When substitutional vanadium on the Mo site in a sheet of ordered W0.5Mo0.5S2 (in-plane strain εxx = εyy = +2%, 25% V) is calculated with HSE06 hybrid DFT, the electron affinity is 5.7 eV.
We ran revPBE on a sheet of W2Mo2Se3STe4 (remark: doubtful: it includes the strain energy of another functional's geometry) and found that its energy of mixing from WMoS2Te2 and WMoSe2Te2 as such sheets is -1.120 meV/atom.
When substitutional Ge on the Al site (site 2 of 2) in tetragonal ordered In0.25Al0.75As [I4/mmm] (substituted fraction x = 1/12) is calculated with DFT (PBEsol), the lattice constant a is 5.378 Å, the lattice constant c is 10.75 Å, the mean distance from the doped site to its 6 nearest neighbours is 2.680 Å and the change in volume per atom is 0.266 %.
When monoclinic AgPS3 [C2/m] is calculated with DFT (PBE), the shortest distance between two atoms is 2.012 Å.
We ran DFT (PBEsol) on rhombohedral LaIr3 [R-3m] and found that its formation energy is -0.5 eV per atom.
When the (100) face of monoclinic sodium azide [C2/m] (film thickness 14.8 Å) is calculated with DFT (PBEsol), the surface energy is 0.2 J/m².
We ran r2SCAN meta-GGA on a neutral Sc monovacancy in rhombohedral Sc2CO [R-3m] (28-atom supercell) and found that its density of states within about 0.4 eV of the Fermi level is 0.315 states/eV per atom.
When the (10-10) surface of FeSb [P63/mmc] (10.3 Å film) is calculated with DFT (PBEsol), the work function is 4.6 eV.
We ran WC on orthorhombic CoWP [Pnma] and found that its computed band gap is 0.0 eV.
When Ga2C3N6 [R-3c] is calculated with rev-vdW-DF2 (remark: doubtful: it includes the strain energy of another functional's geometry), the formation energy is -0.1 eV per atom.
When the (110) face of B3 zinc monoxide (film thickness 6.4 Å) is calculated with TPSS (remark: doubtful: it includes the strain energy of another functional's geometry), the surface energy is 0.9 J/m².
When neutral interstitial C in orthorhombic ordered W0.5Mo0.5C [Pmm2] (32 atoms per supercell, pure elements as reference) is calculated with DFT-LDA (remark: doubtful: it includes the strain energy of another functional's geometry), the formation energy is 4.0 eV.
When a neutral Ti monovacancy in orthorhombic ScTiN2 [Pmmn] (32 atoms per supercell, pure elements as reference) is calculated with DFT (PBE), the formation energy is 4.4 eV.
When the (10-10) face of trigonal Co2NiSi6 [P-3m1] (film thickness 9.7 Å) is calculated with DFT-LDA, the surface energy is 2.2 J/m².
We ran DFT (PBEsol) on monoclinic NbVGa6 [C2/m] and found that its lattice constant a is 9.356 Å, its lattice constant b is 3.741 Å and its lattice constant c is 7.479 Å.
We ran SCAN on the (100) surface of Ga2AlP3 [Imm2] (3.9 Å film) and found that its electron affinity is 3.7 eV.
We ran DFT (PBEsol) on Ti substituting for Nb in Li2TaNbO6 [R3] (1 in 4) and found that its net spin moment of the cell is 0.999 μB and its largest spin moment on one atom is 0.101 μB.
When NaCl-type neodymium(III) nitride is calculated with DFT (PBE), the net magnetic moment is 1.5 μB per atom. When NdN (Fm-3m) is measured, the saturation moment per atom is 1.55 μB (NaCl type, 0 K).
When the (111) face of cubic elemental iron [Fm-3m] (film thickness 7.9 Å) is calculated with r2SCAN meta-GGA (remark: doubtful), the surface energy is 3.0 J/m². Experiment gives Fe (Im-3m) a mean surface energy of 1.95 J/m².
We ran PET-OMat-S (machine-learned potential) on a neutral N monovacancy (site 4 of 8) in monoclinic SnGeSiN4 [Pm] (28 atoms per supercell, pure elements as reference) and found that its formation energy is 4.4 eV.
We ran PBE+D3(BJ) on substitutional Se on the As site (next to 1 Al and 3 Ga) in CuPt-ordered Ga0.5Al0.5As [R3m] (substituted fraction x = 1/14) (remark: doubtful: it includes the strain energy of another functional's geometry) and found that its substitution energy is 0.4 eV.
We ran DFT (PBEsol) on the (101) face of tetragonal dinickel boride [I4/mcm] (film thickness 8.0 Å) and found that its work function is 5.0 eV.
When a neutral Zr monovacancy (site 1 of 2) in orthorhombic ordered Hf0.25Zr0.75O2 [Pmm2] (24-atom supercell) is calculated with DFT (PBEsol), the mean outward shift of the defect site's first shell of neighbours is 0.212 Å and the largest shift of a host atom is 0.282 Å.
We ran r2SCAN+rVV10 on the (010) surface of marcasite-type FeP2 [Pnnm] (11.3 Å film) (remark: doubtful) and found that its electron affinity is 5.2 eV.
We ran PBE+D3(BJ) on neutral antisite Si on the C sublattice (site 3 of 3) in monoclinic Ge2SiC3 [Cm] (36 atoms per supercell, pure elements as reference) (remark: doubtful: it includes the strain energy of another functional's geometry) and found that its formation energy is 0.9 eV.
We ran DFT (PBE) on hercynite (ferrous aluminate) (remark: doubtful) and found that its density of states within about 0.4 eV of the Fermi level is 0.393 states/eV per atom.
When Bi substituting for Sn in SnSi3Ge4 [P3m1] (1 in 4) is calculated with DFT-LDA, the substitution energy is 0.9 eV.
When the (010) face of orthorhombic TaWGe2Si2 [Amm2] (film thickness 4.6 Å) is calculated with DFT (PBEsol), the surface energy is 2.0 J/m².
When a neutral As-on-Ga antisite (site 3 of 4) in Ga2AlPAs2 [Pm] (24-atom cell, from the pure elements) is calculated with PBEsol+D3(BJ) (remark: doubtful: it includes the strain energy of another functional's geometry), the formation energy is 2.1 eV.
We ran DFT-LDA on the (11-20) face of rhombohedral LaNi2Si [R-3m] (film thickness 8.0 Å) and found that its computed band gap is 0.0 eV.
We ran DFT (PBEsol) on rhombohedral ordered K0.75Li0.25NbO3 [R3m] and found that its hole mass (harmonic mean over directions) is 1.559 m_e and its energy of mixing from LiNbO3 and KNbO3 in the R3c structure is 28.43 meV/atom.
We ran SevenNet-0 (machine-learned potential) on orthorhombic ordered Sn0.5Si0.5O2 [Pmn21] and found that its formation energy is -2.0 eV per atom.